Computed values

Compound & Symmetry & System & Theory & Remark & Result \\
\hline
SiI4 adsorbed on Cl-terminated Si(100)-(2×1) with one Cl per dimer atom & - & molecularly adsorbed at 0.85 per nm² & HSE06-D3//r2SCAN+rVV10 & not checked against measurements & adsorption energy, defined as E(adsorbate/surface) − E(surface) − E(free adsorbate) -0.60 eV \\
gas-phase atomization of CrH to Cr + H & - & - & PBE0-D3(BJ)//ωB97X-D3(BJ) & not checked against measurements & bond dissociation energy (BDE) at 0 K 2.07 eV \\
SiO2(101) (α-cristobalite, single SiOH: 4.9 nm⁻²) & - & F atom (in F5W; bonded to W; accepting an H bond from O; one of 5 alike) of the adsorbed product of the step O-H* + WF6 → O-WF5* + HF, adsorbed at an areal density of 0.61/nm² & HSE06 ΔSCF on r2SCAN+rVV10 geometries & not checked against measurements; the product may have lower forms; less sure, as electrons probably drifted into a level that the hole pulls down & ΔEB(F 1s) relative to W-bonded F in WF6 gas -1.26 eV \\
SnO2:H (P42/mnm, 1.04% of O sites, [H] = 5.7×10²⁰ cm⁻³) & - & neutral dopants on a regular lattice, r2SCAN cell of the dopant-free crystal, SOC off & TASK on r2SCAN geometries & not checked against measurements & doping-induced valence band edge shift (aligned at the host cores) -0.020 eV; spectral weight PKm(k) of the valence band edge state 96 %; fraction of the valence band edge state on hydrogen 0.0 %; shift of the conduction band minimum on doping, referenced to the host atomic cores 0.081 eV; Bloch spectral weight of the CB edge 98 %; percentage contribution of hydrogen to the conduction band minimum (CBM) 0.9 % \\
a free-standing (100) film of 5 cation layers cut from rutile (P42/mnm) TiO2 & - & bare & HSE06 on r2SCAN+rVV10 geometries & not checked against measurements; the k-mesh can miss a band edge & ionisation energy I (mean of top and bottom faces) 8.70 eV; electron affinity averaged over both surfaces 5.03 eV; theoretical energy gap (counting any surface states) 3.7 eV \\
MFM capacitor at 0 V (ferroelectric: Pca21 Hf0.5Zr0.5O2 (111), both electrodes: Ni (111)) & - & 6 cation monolayers, chemically ordered, fcc Ni epitaxially strained to the ferroelectric, atomically sharp interfaces, monodomain, P referenced to the Fm-3m fluorite phase, layers counted along P & r2SCAN+rVV10 & not checked against measurements & average Bader charge of the cations in cation plane 1 2.58 e; average Bader charge of the cations in cation plane 2 2.67 e; average Bader charge of the cations in cation plane 3 2.67 e; average Bader charge of the cations in cation plane 4 2.67 e; average Bader charge of the cations in cation plane 5 2.67 e; average Bader charge of the cations in cation plane 6 2.52 e \\
tetragonal (P42/nmc) ZrO2:Al with Al at a cation-site fraction of 6.25% and compensating V_O at an O-site fraction of 1.56% & - & lattice-matched to the polar phase's (001) plane under -1% biaxial strain, own minimum-energy orientation, cation disorder from a single Zr30Al2O63 SQS & r2SCAN+rVV10 & not checked against measurements & ε∞ (mean) 4.96 \\
amorphous-phase InGaZnO4 & - & O atom (bonded to 3 Ga; 2.53 Å from the defect) at interstitial H (charge +1; as a hydroxyl; nearest metals Ga at 2.6 Å, In at 2.6 Å, Zn at 2.6 Å, Zn at 2.9 Å and Ga at 3.2 Å) & r2SCAN & not checked against measurements; a learned potential made the glass; includes a lasting rearrangement of the glass; without the cell's charged background, about 0.2 eV higher per unit of positive charge; with the core hole its sign may differ & O 1s binding energy shift in the initial-state approximation, relative to the O mean in the pristine film 0.38 eV; O 1s binding energy shift without final-state effects, relative to the same atom in the absence of the defect -0.35 eV \\
Ru(CH2CHCHCH2)* → Ru(CH2CHCHCH)* + H* on Ru(0001) & - & - & harmonic transition-state theory on optB88-vdW//rev-vdW-DF2 & the same calculation in rev-vdW-DF2 missed its lab check on barriers & 200 °C forward rate constant, log10(k/s⁻¹) 10.1; 300 °C forward rate constant, log10(k/s⁻¹) 10.6; 400 °C forward rate constant, log10(k/s⁻¹) 11.0; log10 kb (s⁻¹ per site, unit coverages) at 300 °C 7.7 \\
gas-phase reaction SnMe3(nBu) → SnMe3 + nBu & - & - & a collision-limit estimate on CCSD(T)//PBE0-D3(BJ) & not checked against measurements & upper limit of log10 k∞ (k∞ in s⁻¹) at 200 °C -11.5; upper limit of log10 k∞ (k∞ in s⁻¹) at 300 °C -6.0; upper limit of log10 k∞ (k∞ in s⁻¹) at 400 °C -2.1 \\
polar orthorhombic (Pca21) ZrO2 with Lu on 3.12% of the cation sites and Nb on 3.12% of the cation sites & - & stress-free, one quasi-random Zr30LuNbO64 cell & LDA & not checked against measurements & unit-cell edge length a 5.213 angstrom; lattice constant b 5.016 angstrom; c-axis lattice constant 5.031 angstrom \\
amorphous In-Zn oxide (In:Zn = 1:3) & - & O atom (bonded to 4 Zn; 3.13 Å from the defect) at interstitial H (charge -1; as a hydroxyl; nearest metals Zn at 2.2 Å, Zn at 2.4 Å, Zn at 2.4 Å, In at 2.6 Å and Zn at 2.7 Å) & r2SCAN & such values missed their lab check; a learned potential made the glass; it may ionize in a larger cell; metals trap two of the electrons, and in HSE06 such forms are almost never as stable as charge +1; includes a lasting rearrangement of the glass & ¹⁷O NMR quadrupolar coupling parameter C_Q -2.49 MHz; electric field gradient asymmetry parameter 0.24 \\
dissociative electron attachment to gas-phase AlH(OH2) yielding H⁻ and Al(OH2) & - & - & CCSD(T)//ωB97X-D3(BJ) & not checked against measurements; a structure keeps a stray imaginary mode & thermodynamic energy threshold E_thr at 0 K 2.39 eV \\
near-interface oxygen vacancy in a-HfO2/a-InGaZn4O7 & - & 2.9 Å into the amorphous InGaZn4O7 from interface 2, total charge 0, reaction: the O vacancy + H2 → 2 H on its cations & r2SCAN + transition-state theory with a kT/h prefactor & one path at one site in one model; the reactants have a lower arrangement; not checked against measurements & log10 of the ZPE-corrected forward rate constant in s⁻¹ at 125 °C 8.9; log10 of the ZPE-corrected forward rate constant in s⁻¹ at 400 °C 10.8 \\
isolated neutral Al–Si atom pair & - & lowest-energy electronic solution found, head-on encounter, energy as ECM & scalar-relativistic LDA & not checked against measurements & internuclear separation at closest approach for E = 1 eV 1.704 angstrom; internuclear separation at closest approach for E = 3 eV 1.609 angstrom; internuclear separation at closest approach for E = 10 eV 1.409 angstrom; internuclear separation at closest approach for E = 30 eV 1.129 angstrom; internuclear separation at closest approach for E = 100 eV 0.817 angstrom; internuclear separation at closest approach for E = 300 eV 0.597 angstrom \\
gaseous TaCl4(OPh) & - & name: tetrachloro(phenoxo)tantalum & ωB97X-D3(BJ) & - & maximum Cl–Ta–O valence angle 176 degrees \\
rutile SnO2(110) fluorinated to a coverage of 9.3 F atoms/nm² & - & reaction Sn(acac)4* → Sn vacancy + Sn(acac)4(g) at a top Sn atom (originally bonded to 5 O and 1 F), surface unit cell of 1.29 nm² & rev-vdW-DF2//r2SCAN+rVV10 & not checked against measurements; a state may be metastable; crowded by its periodic images; sensitive to the slab's thickness & energy cost of releasing the etch product from the surface into the gas phase 2.59 eV \\
gaseous CF2=CH & - & name: 2,2-difluorovinyl radical & ωB97M-V//ωB97X-D3(BJ) & a ground state's spin is unsure & positive-ion energy change on relaxing from the neutral's geometry -0.45 eV \\
amorphous-phase Ga2O3 & - & O atom (neighbours Ga at 1.88 Å (which has 5 O), Ga at 1.91 Å (3 O), Ga at 2.02 Å (5 O); 2.14 Å from the defect) at an O vacancy (charge +1; the missing O was bonded to 3 Ga; nearest metals Ga at 1.7 Å, Ga at 2.1 Å, Ga at 2.4 Å, Ga at 2.6 Å and Ga at 3.3 Å) & LAK on r2SCAN geometries & a learned potential made the glass; this form is never the stable one in HSE06 & s-projected atomic spin population (PAW sphere) 0.006 electrons; atomic p spin population (PAW sphere) 0.068 electrons \\
one Ni atom on free-standing pristine graphene, at 6% biaxial tension & - & where it lands & r2SCAN+rVV10 & this method missed its lab check & distance from the sheet's mid-plane 1.40 angstrom \\
conversion of adsorbed AlH(CH3)2 and adsorbed TiCl4 into adsorbed AlH(CH3)2Cl and adsorbed TiCl3 on Al-terminated Al3Ti(110) & - & - & rev-vdW-DF2 & this method missed its lab check; the program warned about an electronic state & ΔE‡ from the separately adsorbed reactants 0.48 eV \\
Ga-Zn-O in the amorphous phase (Ga:Zn at. ratio 1:1) & - & Ga atom (with a share of the trapped electrons; neighbours O at 1.82, 1.87 and 1.99 Å; nearest metal Zn at 2.62 Å; 1.5 Å from the defect) at an O vacancy holding one H (charge -1; as H on metal; the missing O was bonded to 1 Ga and 3 Zn; nearest metals Ga at 1.5 Å, Zn at 1.7 Å, Zn at 1.8 Å, Zn at 2.0 Å and Ga at 3.3 Å) & HSE06 on r2SCAN geometries & such values missed their lab check; a learned potential made the glass; metals trap two of the electrons, and in HSE06 such forms are almost never as stable as charge +1 & nuclear quadrupole coupling constant C_Q of ⁷¹Ga 27.1 MHz; electric field gradient asymmetry parameter 0.32 \\
the gas-phase reaction SiH3(NsBu2) + H2O → SiH2(NsBu2)(OH) + H2 & - & - & transition-state theory on r2SCAN-D4//PBE0-D3(BJ) & not checked against measurements; the barrier from the reactants' complex may be much higher & decadic logarithm of the rate per molecule (s⁻¹) at T = 200 °C with 100 Pa of the co-reactant -11.5; decadic logarithm of the rate per molecule (s⁻¹) at T = 300 °C with 100 Pa of the co-reactant -9.2; decadic logarithm of the rate per molecule (s⁻¹) at T = 400 °C with 100 Pa of the co-reactant -7.6 \\
system of two uncharged In atoms in free space & - & lowest-energy electronic solution found, head-on encounter, energy as ECM & scalar-relativistic MP2 & not checked against measurements & internuclear separation at closest approach for E = 1 eV 2.117 angstrom; internuclear separation at closest approach for E = 3 eV 1.980 angstrom; internuclear separation at closest approach for E = 10 eV 1.753 angstrom; internuclear separation at closest approach for E = 30 eV 1.508 angstrom; internuclear separation at closest approach for E = 100 eV 1.235 angstrom; internuclear separation at closest approach for E = 300 eV 0.982 angstrom \\
gaseous InMe3(NHMe2) & - & name: (dimethylamine)trimethylindium & B2GP-PLYP-D3(BJ)//ωB97X-D3(BJ) & not checked against measurements & first vertical ionization energy 8.28 eV; adiabatic ionisation energy 7.28 eV \\
gas-phase dissociative ionization e⁻ + Te(vinyl)Cl → Te(vinyl)⁺ + Cl + 2 e⁻ & - & - & ωB97M-V//ωB97X-D3(BJ) & not checked against measurements & thermodynamic energy threshold E_thr at 0 K 10.84 eV \\
the gas-phase reaction SeCl(SMe) → SeCl + SMe & - & - & a collision-limit estimate on PBE0-D3(BJ) & not checked against measurements & upper limit of log10 k∞ (k∞ in s⁻¹) at 200 °C -9.4; upper limit of log10 k∞ (k∞ in s⁻¹) at 300 °C -4.8; upper limit of log10 k∞ (k∞ in s⁻¹) at 400 °C -1.5 \\
h-boron nitride & P63/mmc & K(B) center & DD-RSH-CAM & this charge state isn't settled & K–N nearest-neighbour bond length for charge +1 2.47 angstrom; off-center displacement of K (charge state +1) 1.30 angstrom; K–N nearest-neighbour bond length for charge 0 2.46 angstrom; off-center displacement of K (charge state 0) 1.41 angstrom; K–N nearest-neighbour bond length for charge -1 2.47 angstrom; off-center displacement of K (charge state -1) 1.39 angstrom \\
hydroxylated (-111) surface of monoclinic ZrO2, with 4.5 bridging OH groups per nm² & - & reaction Ru(tmm)(CO)3 → Ru(tmm)(CO)2* + CO (Ru(tmm)(CO)3 = tricarbonyl(trimethylenemethane)ruthenium) at a full inhibitor layer of aniline (bound by aniline + OH* → C6H6N* + H2O; 2.3 per nm²), 1.33 nm² surface unit cell & r2SCAN+rVV10 & not checked against measurements & transition-state level, with the zero of energy at the separated reactants 1.29 eV; activation barrier relative to the adsorbed state 2.16 eV; inhibitor-induced shift in transition-state energy (inhibited minus uninhibited surface, each at its best site) 0.59 eV; reaction energy to the adsorbed products, relative to the separated reactants 0.87 eV \\
gaseous AlMe(acac) & - & name: (acetylacetonato)(methyl)aluminium & ωB97M-V//ωB97X-D3(BJ) & - & Al 3p component of the MO emptied upon vertical ionization 40 %; Al 3s component of the MO emptied upon vertical ionization 31 %; C 2p component of the MO emptied upon vertical ionization 12 %; O 2p component of the MO emptied upon vertical ionization 5 %; ionized-orbital character not attributable to occupied free-atom shells (vertical ionization) 7 %; root-mean-square radius of the orbital emptied on vertical ionisation 1.9 angstrom \\
Si44N62H26 supercell representing amorphous SiN:H with 20 at% H & - & reaction Si-N + HF → Si-F + H-N of one molecule with one Si-N bond, for one representative 1.76 Å Si–N bond, attacked Si coordinated by 4 N, leaving N by 3 Si, at 120° and 122° to the breaking bond & r2SCAN+rVV10 & the glass is a bond-switching model; other bonds change too; the attacked bond doesn't fully break & ΔE_ZPE for the reaction (starting from the free gas and the empty glass) 0.12 eV \\
Bi9I2 (bismuth iodide) & P21/m & r²SCAN geometry, b < a < c setting & r2SCAN with spin–orbit coupling + Boltzmann transport with a constant mean free path & not checked against measurements; without dispersion, so weakly bound layers or chains may lie too far apart & relative resistivity change in a transverse magnetic field (orbital effect, averaged over three axes, B times mean free path of 100 T nm) 3.6 %; relative resistivity change in a transverse magnetic field (orbital effect, averaged over three axes, B times mean free path of 1000 T nm) 100 %; longitudinal orbital magnetoresistance Δρ/ρ at Bℓ = 100 T nm, averaged over three axes 2.6 %; longitudinal orbital magnetoresistance Δρ/ρ at Bℓ = 1000 T nm, averaged over three axes 51 % \\